compound	space group	case	theory	remark	result
Ag₄In₄Se₅S₃	P1	-2% equibiaxial strain in (001)	GW (G0W0 from r2SCAN)	-	calculated direct gap Eg,dir 0.986 eV
MgCd₃Te₄	Fmm2	-	r2SCAN	-	mean atomic volume 34.9 Å³/atom
NbSe₂	P6₃/mmc	-	v2-sregTM	-	mean density of states in a window of roughly ±0.4 eV centred on EF 0.617 states/eV per atom
L10 AuCu	P4/mmm	+1.6% uniaxial strain along [110], other dimensions held	r2SCAN	doubtful	average vF 9.955 10⁵ m/s
Pt₂PdTeSe₅	Cm	-	r2SCAN	doubtful: it relaxed to a cell whose proportions differ from the given one's by over 8%	formation energy per atom -0.39 eV atom⁻¹
Fe₂MnPt	Fm-3m	-	LDA	-	total magnetic moment per atom 2.16 Bohr magnetons per atom
AuAl3In2Se8	P-4	-	PET-OMat-S (machine-learned potential)	-	G_VRH 17.87 GPa; Hill-averaged Young's modulus 45.07 GPa; elastic modulus C11 49.00 GPa; elastic modulus C12 27.13 GPa; elastic modulus C13 21.88 GPa; elastic modulus C33 44.81 GPa
Nb₈Re	I4/mmm	-	vdW-DF3-opt2	-	mean atomic volume 17.3 Å³/atom
BaAl2O4	P6322	+2.4% biaxial strain in the (0001) plane	MACE-MPA-0 (machine-learned potential)	-	E(ε) − E(0) 9.724 meV per atom; half-trace of the in-plane stress tensor (compression negative) 4.050 GPa
Bi₆O₈Se	R-3	-	PBEsol	-	E_onset (α = 10 μm⁻¹) 2.437 eV; reflectance at 589 nm 30.98 %; real refractive index (589 nm) 3.510; optical extinction coefficient at a wavelength of 589 nm 0.062; real refractive index (193 nm) 1.756; optical extinction coefficient at a wavelength of 193 nm 1.927
InGaWO₆	P-31c	-0.5% strain applied along the [0001] axis	PET-MAD-S 1.6 (machine-learned potential)	-	mean atomic volume 11.3 Å³/atom
Ba₂In₇Sn	P-4m2	at 1 GPa	r2SCAN	doubtful	mean density of states in a window of roughly ±0.2 eV centred on EF 0.253 states/eV per atom
Sc₆AsP₄Bi	C2/m	-	PBEsol	-	mean density of states in a window of roughly ±0.4 eV centred on EF 0.196 states/eV per atom
MgTaPt₂	Fm-3m	-	HSEsol	-	calculated band gap Eg 0.00 eV
CrRh	Pmma	-	LDA	-	mean density of states in a window of roughly ±0.2 eV centred on EF 0.999 states/eV per atom; average vF 3.524 10⁵ m/s
Pt6Ag2Zn	Fmmm	-	HISS	-	calculated band gap Eg 0.00 eV
Ti₂CoAl₅	P4/mmm	at 4.5 GPa	TASK	doubtful: the run may have ended in a false, metastable or unconverged electronic or spin state	total magnetic moment per atom 0.19 Bohr magnetons per atom
Rh3Ni	P63/mmc	at 8 GPa	MS0	-	total magnetic moment per atom 0.65 Bohr magnetons per atom
Ti₂MnRh₂CuGa₂	P-4m2	-	AM05	doubtful: it includes the strain energy of another functional's geometry	formation energy per atom -0.62 eV atom⁻¹
BaLa2Ir	R-3m	+1% biaxial strain in the (0001) plane	r2SCAN	-	mean atomic volume 42.0 Å³/atom
PdIn5	P4/mmm	-	PBEsol	-	formation energy per atom -0.17 eV atom⁻¹
Y₂Ni₃SnGe₄	P-4m2	-	PBEsol	without LO-TO splitting	highest-frequency Γ mode without LO–TO splitting 301 cm^-1
Ge4RuP4	P1	-0.75% uniaxial strain along [100]	MVS	doubtful	conduction-band effective mass 0.27 m_0
Ti₂Bi	I4/mmm	at 2 GPa	PET-OMat-S (machine-learned potential)	-	mean atomic volume 20.1 Å³/atom